Calculated properties

According to DFT (LDA), SrZrO3 with the perovskite structure (SG Pnma, σ_ij = 0, pseudocubic a ≤ b ≤ c) (remark: the same calculation in r2SCAN+rVV10 missed its lab check) has a soft-mode wavenumber along a of 115 cm^-1, a soft TO mode frequency for E ∥ b of 153 cm^-1, a soft-mode frequency along the c axis of 153 cm^-1, a relative weight of the soft mode in the phonon part of the permittivity (E ∥ a) of 0.28, a proportion of the ionic dielectric response along b arising from the soft phonon of 0.13 and a fractional soft-mode contribution to ε_ion along c of 0.13.

According to ωB97M-V/SMD//B3LYP-D4 with 12 explicit outer waters, the water-solvated [YF2(OH)(H2O)5] complex (square antiprismatic, spin multiplicity 1) has a summed IAO partial charge of the outer waters of -0.03 e.

At the transition-state theory on optB88-vdW//r2SCAN+rVV10 level, the reaction Hf(NMe2)4 → C8H23HfN4* + H* (by C-H scission; Hf(NMe2)4 = tetrakis(dimethylamido)hafnium) at a full inhibitor layer of methanethiol (bound by MeSH → CH3S* + ½ H2; 6.1 per nm²), less one molecule per cell, on bare copper(111) (1.48 nm² surface unit cell, gas-phase pressure of 10 Pa) (remark: not checked against measurements; a product has no bond to the surface, and might desorb; the inhibitors move aside, over an unknown barrier; with estimated vibrations) shows a log10 k_r (reverse reaction, k_r in s⁻¹) at 250 °C of 11.4.

According to PBE0-D3(BJ)/SMD//B3LYP-D4 with no outer waters, the aqueous conversion of [Ga(C2H4NO2)(H2O)4]²⁺ (octahedral, singlet, ligand bound by 1 amine N and 1 carboxyl O) to [Ga(C2H5NO2)(OH)(H2O)4]²⁺ (octahedral, singlet, ligand bound by 1 carboxyl O, protonated at amine N) (balanced by liquid water; ligand, in any protonation state: glycinate) (remark: not checked against measurements) has a ΔG° at 25 °C of 6.6 kJ/mol.

According to DFT-r2SCAN, Sc on Ga's site next to a vacancy of N in wurtzite GaN (P63mc) (net spin 0 μB at charge +3 and 1 μB at charge +2, in a metastable form at charge +3) (remark: the pair isn't bound at some charges; one charge would lose its carrier to a band; this method missed its lab check) has a (2+/3+) thermodynamic transition level above the valence band edge of -0.38 eV and a (2+/3+) thermodynamic transition level below the conduction band edge of 2.74 eV.

At the r2SCAN+rVV10 level, a surface O atom (bonded to Si, and to Mg of the adsorbate; 0.3 Å below the adsorbate-free surface's top heavy atom) beside the adsorbed product of the step Mg-O-H* + Hf(NMe2)4 → Mg-O-Hf(NMe2)3* + HNMe2 (earlier: MgCp2 binds at O-H and loses Cp as CpH, then H2O replaces the grafted group's Cp with OH, releasing CpH) on α-cristobalite SiO2(101) with 4.9 single silanols per nm² (coverage 0.61 per nm²) (remark: the product may have lower forms) shows a r(O-Si) of 1.57 Å and an oxygen–magnesium bond distance to the adsorbate of 1.85 Å.

According to r2SCAN+rVV10, C2H4 on defective single-layer MoS2 (unsupported), with 1 in 16 S sites of the top S layer vacant (molecular adsorption, coverage 0.72 nm⁻²) has a shortest nonbonded C···S distance between adsorbate C and surface S of 3.43 Å, a largest Δr(C–C) upon adsorption of 0.001 Å and a maximum adsorption-induced C–H bond length change of 0.001 Å.

According to r2SCAN+rVV10, the (101) surface of polar orthorhombic (Pca21) HfO2 (polar axis c, with water at a chemical potential of -1.5 eV from a free molecule's energy at 0 K, lowest termination found, mean of both sides, with H⁺ taken off on the polarization's positive face and H⁺ added on its negative one) (remark: not checked against measurements) has a water coverage of 5.5 H2O per nm².

At the DFT (LDA) level, wurtzite GaN with 33.3% Y on the cation sublattice ((0001) film, +3% biaxial strain, one Ga32Y16N48 SQS, single-domain) (remark: not checked against measurements) shows a piezoelectric tensor component e33 of 2.38 C m⁻², a piezoelectric tensor component e31 of -0.51 C m⁻², a piezoelectric tensor component e15 of -0.19 C m⁻² and an effective piezoelectric stress coefficient e31,f of a clamped film of -1.80 C m⁻².

At the r2SCAN+rVV10 level, the reaction Br* + H* → HBr(g) (recombinative desorption) at an atom of a step's edge and a top atom bonded to it (C-Br and Si-H) on otherwise H-terminated 4H-SiC(0001) with bilayer steps (2.62 nm² simulation cell) (remark: a structure isn't fully relaxed; its electronic state is in doubt) shows a TS distance between the Br and H atoms that become bonded of 2.28 Å, a d(Si–H) at the TS (bond cleaved) of 1.53 Å, a d(C–Br) at the TS (bond cleaved) of 3.20 Å and a lower bound on the imaginary vibrational wavenumber of the transition state of 467 cm^-1.

At the DFT-r2SCAN level, Na diffusing by the vacancy mechanism in CoSi2 (Fm-3m, cubic) (substitutional on the Si site, paired with V_Si) (remark: not checked against measurements; activation energies built on it missed their lab check) shows a migration energy for three-dimensional diffusion of 2.88 eV and an E_saddle,max (solute hops) − E_min (solute–vacancy pair) of 2.88 eV.

At the optB88-vdW//rev-vdW-DF2 level, cyclo[CH2CH2CH2CH2CH] adsorbed on Si-terminated NbSi2(10-12) (remark: the same calculation in rev-vdW-DF2 missed its lab check) shows a formation energy ΔE_f with respect to gaseous CH4 and H2 of 3.07 eV.